## freestanding (-111)-oriented monoclinic HfO2 (P21/c) thin film with a thickness of 6 cation layers, bare, doped with 1 Nb for Hf and 1 N for O per 44 Å² cell, dopants in the outermost cation layer
r2SCAN on r2SCAN+rVV10 geometries results
remark: the same calculation in r2SCAN+rVV10 missed its lab check
segregation energy from the film's middle (negative if favorable): -0.499 eV per Nb